Computed values

Task: estimate the DFT-r2SCAN result for a nearest-neighbor Mg_Si–Sn_Si pair in quartz (SiO2) in P3221 (defect charge of -2).
Answer: Bader charge on a single Si atom at 4.7 Å from the defect centre 3.22 e and Bader charge on a single O atom at 4.9 Å from the defect centre -1.62 e

Q: What does r2SCAN on r2SCAN+rVV10 geometries give for a surface Si atom (bonded to 2 Si, and to 2 O of the adsorbate; 0.5 Å above the adsorbate-free surface's top heavy atom) beside intact adsorbed RuO4 on Si(111), with one H on each top Si atom (coverage 0.87 per nm²) (remark: at best metastable, as a reacted form is lower; a bond of the surface opens)?
A: The ground-state QTAIM charge of Si is 1.50 e and the atoms-in-molecules (AIM) charge on Si with the core vacancy present and its charge counted is 0.75 e.